Simulation summary

According to DFT (PBEsol), the (010) surface of Ba2SbSnP in P21/m (4.6 Å film) has a γ_surf of 0.5 J/m².
According to PET-OMAD-S (machine-learned potential), Cs2Li2CdHgSe4 in C222 has a polycrystalline transverse sound velocity of 1.598 km/s and a θ_D from the mean sound velocity of 175.3 K.
At the r2SCAN meta-GGA level, a Pd4AuZn5(110) slab in P4/mmm (thickness t = 6.1 Å) (remark: doubtful) shows a DOS near E_F (about ±0.2 eV) of 0.277 states/eV per atom.
According to PET-OMAD-S (machine-learned potential), W6Ag in R-3 has an incompressibility of 276 GPa.
According to rVV10, a neutral Br-site vacancy in Ag2RhBr6 in P-31m (27-atom supercell) has a DOS near E_F (about ±0.4 eV) of 0.730 states/eV per atom.
According to r²SCAN+D3(BJ), the (100) surface of Na3VBr6 in C2 (6.7 Å film) (remark: doubtful: the cells may differ in a second way, such as a distortion that only some of them made, so their differences needn't come from the stated change) has an E_vac − E_VBM of 6.1 eV.
At the r2SCAN meta-GGA level, substitutional Zn on the Al site in NbNi2Al in P6_3/mmc (1 of 8 replaced) (remark: doubtful: the average over energy may be far from the value at the Fermi level itself, and can even change the other way) shows a DOS near E_F (about ±0.4 eV) of 0.522 states/eV per atom.
According to DFT (PBEsol), a slab model of the (001) surface of TaPt2 (ca. 10 Å thick) has a work function φ of 5.0 eV.
At the r2SCAN meta-GGA level, La2Ag2O5 in C2/m shows a separation of the closest pair of atoms of 2.072 Å.
At the SevenNet-0 (machine-learned potential) level, Ti4Au4AlIn3 in Imm2 shows an isotropic shear modulus μ (Hill approximation) of 23.53 GPa, a VRH Young's modulus of 66.46 GPa, a maximum zone-centre phonon frequency ω_max of the modelled cell of 268.5 cm-1, a mixing enthalpy with respect to P63/mmc TiAuAl and P63/mmc TiAuIn of -7.067 meV per atom, a Hill-averaged Poisson ratio of 0.412 and an aggregate compressional wave velocity V_P of 3.894 km/s.
At the DFT (PBEsol) level, a Mg2Si(10-10) slab in P-62m (thickness t = 6.1 Å) shows a γ_surf of 1.0 J/m².
At the HSE06 hybrid DFT level, an ordered Sr0.5Ca0.5O(110) slab in P4/mmm (thickness t = 12.4 Å) shows a CBM depth below vacuum of 0.8 eV.
According to r2SCAN meta-GGA, a neutral Pd-site vacancy (site 1 of 3) in Fe4PtPd3 in Cmmm (32-atom supercell) has a mean outward displacement of first-shell atoms from the defect site of -0.041 Å and a max. displacement of host atoms of 0.057 Å.
According to r²SCAN+D3(BJ)-ATM, CaYSe2F in P4/nmm has a computed ε(lowest unoccupied) − ε(highest occupied) of 0.104 eV.
According to rVV10, a sheet of SbSeO in C2 (1 layer) has an enthalpy of formation of -0.6 eV per atom.
At the WC level, a perovskite NaFeF3(001) slab (thickness t = 8.1 Å) shows a magnetic moment of 0.8 μB per atom.
According to r²SCAN+SOC, neutral H at an interstitial site in Zr3In2Al in P4/mmm (24-atom supercell, referenced to the pure elements) has an energy of formation of -0.1 eV.
According to DFT (PBEsol), MgHfAs2 in R-3m has a DOS near E_F (about ±0.2 eV) of 0.196 states/eV per atom and a Fermi-surface average of v_F of 6.277 10⁵ m/s.
According to DFT (PBEsol), a (001) film of MoPt2 (about 12 Å thick, with Pd for the outermost Pt) has a DOS near E_F (about ±0.2 eV) of 0.945 states/eV per atom.
According to r²SCAN+D3(BJ)-ATM, a neutral Ge-site vacancy (site 2 of 3) in SrGe2 in Pnma (supercell of 24 atoms, under germanium-rich conditions) has an energy of formation of 1.2 eV.
According to N12, In2HfSe3 in P21/m (remark: doubtful: it includes the strain energy of another functional's geometry) has an enthalpy of formation of -0.7 eV per atom.
According to r2SCAN meta-GGA, Ag3SnSb in P2_1/m has a DOS near E_F (about ±0.4 eV) of 0.357 states/eV per atom.
At the DFT (PBEsol) level, a SrSbO2Cl(010) slab in P2_1/m (thickness t = 4.2 Å) shows a CBM depth below vacuum of 2.8 eV.
At the DFT (PBEsol) level, a La2PdO2(100) slab in I4/mmm (thickness t = 9.9 Å) shows a γ_surf of 0.9 J/m².
At the DFT-LDA level, Br substituting for S (site 2 of 2) in Tl3BS3 in P21/m (1 in 12) (remark: doubtful: it includes the strain energy of another functional's geometry) shows an energy of substitution of 0.4 eV.
According to DFT (PBEsol), AgHg2AlS4 in I-42m (remark: without LO-TO splitting) has a highest-frequency Γ mode without LO–TO splitting of 415 cm-1.
At the HSE06 hybrid DFT level, CsRb3C4O4 in Amm2 shows a computed band gap E_g of 3.4 eV.
At the HSE06 hybrid DFT level, a neutral Rh vacancy in Ru5Rh in R32 (24-atom cell) shows a DOS near E_F (about ±0.4 eV) of 0.746 states/eV per atom.
At the HSE06 hybrid DFT level, an IrPtGe2(010) slab in P2_1/m (thickness t = 7.4 Å) (remark: doubtful: it includes the strain energy of another functional's geometry) shows a γ_surf of 1.7 J/m².
At the HISS+SOC level, the (100) surface of VHfTaC3 in I4mm (9.4 Å film) shows a work function φ of 3.9 eV.
At the HSE06 hybrid DFT level, NaMg2AlSe2S2 in Fmm2 shows a computed band gap E_g of 3.9 eV.
At the DFT (PBEsol) level, In3GaP2As2 in P-4m2 shows a computed ε(lowest unoccupied) − ε(highest occupied) of 0.171 eV.